The (101̄0) face of alpha-cobalt metal (space group P6₃/mmc, #194) (slab thickness = 8.5 Å) was studied in DFT-PBEsol, where its ⟨d_NN⟩ equals 2.407 Å, its extent of the slab's atomic coordinates along the surface normal equals 6.931 Å and its shortest interatomic distance equals 2.392 Å.

A neutral missing La atom in LaHg₂ (space group P6/mmm, #191) (36-atom supercell at -1% equibiaxial strain parallel to (0001), La-rich growth conditions) was studied in MACE-MPA-0 (machine-learned potential), where its formation energy equals 1.95 eV.

A neutral missing Hg atom in ordered Hg₀.₅Zn₀.₅S (space group P3m1, #156) (supercell of 36 atoms) was studied in DFT-PBEsol (remark: doubtful), where its cell spin magnetic moment equals 0.433 μB and its maximum site-projected spin moment equals 0.036 μB.

The (1 0 0) face of ordered In₀.₄Al₀.₆P₀.₈As₀.₂ (space group Imm2, #44) (slab thickness = 8.0 Å) was studied in DFT-PBEsol, where its ionisation energy equals 5.55 eV.